Calculated properties

TiMo2Si2C5 in R3m, W substituting for Ti, 1 in 4 by HISS -> density of electronic states g(E) within roughly 0.4 eV on either side of the Fermi level 0.244 states/eV per atom
YAg3Pd8Bi4 in I4/mmm by GGA-PBEsol -> density of electronic states g(E) within roughly 0.4 eV on either side of the Fermi level 0.429 states/eV per atom, energy of mixing ΔE_mix (reference states: YPd2Bi and AgPd2Bi, both in space group P4/mmm) -7.499 meV per atom